Simulation summary

1. Ba4Nb4O11 [Cmmm]: r2SCAN d ln M/d ln V 1.24, bulk modulus under hydrostatic loading 156 GPa
2. AlCl3 [C2/m]: r²SCAN+rVV10 shifted to the HSE06 gap long-wavelength limit of the optical refractive index n∞ 1.78, high-frequency dielectric constant ε∞ 3.17, RI at 589 nm 1.80, long-wavelength Δn 0.030, Δn(589 nm) 0.033, Abbe value 52 [experimental value: refractive index = 1.56 (at 589 nm)]
3. Cs2HfAt6 [Fm-3m]: r²SCAN shifted to the HSE06 gap with spin–orbit coupling long-wavelength limit of the optical refractive index n∞ 2.32, high-frequency dielectric constant ε∞ 5.40, RI at 589 nm 2.95, optical absorption edge at 1 μm⁻¹ (direct transitions only) 1.93 eV, computed E_onset − Eg 0.01 eV, optical absorption edge at 10 μm⁻¹ (direct transitions only) 2.20 eV
4. CaPdF4 [I4/mcm]: HSE06 computed minimum direct band gap 3.43 eV, computed band gap with SOC 3.40 eV
5. Rh6CuAl5 [Cmmm]: r2SCAN CIELAB lightness 77, redness (a*) 1, colour coordinate b* 0.00, chroma (C*ab) 1
6. Cs3La3PuO8 [R-3m]: r2SCAN electron DOS mass mde 5.2 m_0, effective density of states in the conduction band at 300 K 2.9e+20 cm⁻³, energy offset of the next same-spin conduction band 0.07 eV, separation between the spin-up and spin-down conduction band minima 0.55 eV, effective mass of holes 7.0 m_0, valence band DOS mass 4.6 m_0
7. Sr2Cu3InGe4 [P-4m2]: r2SCAN elastic constant C11 117 GPa, elastic constant C12 37.6 GPa, elastic constant C13 58.3 GPa, elastic constant C33 118 GPa, elastic constant C44 45.2 GPa, elastic constant C66 37.8 GPa
8. CeAg3F7 [Cm]: r2SCAN nearest-neighbour bond length d(Ce–F) 2.21 Å, nearest-neighbour bond length d(Ag–F) 2.31 Å